DFT results

optB88-vdW//rev-vdW-DF2 run on Al(C2H5)Cl2* on Al/Co-terminated CoAl(110) (remark: the same calculation in rev-vdW-DF2 missed its lab check; some starts fell apart, so it may be short-lived) finished: adsorption energy E_ads (negative = bound) = -1.88 eV, ΔEf [Al(s), CH4(g), HCl(g), H2(g) reference] = -2.89 eV
RPBE-D3//r2SCAN+rVV10 run on EtOH adsorbed on amorphous Al2O3 with 7.2 F per nm², adsorbed without dissociation, 0.90/nm² (remark: not checked against measurements; one small patch, and a learned potential made the glass; the surface is metastable, as it has a lower form) finished: adsorption energy (negative if bound) = -1.49 eV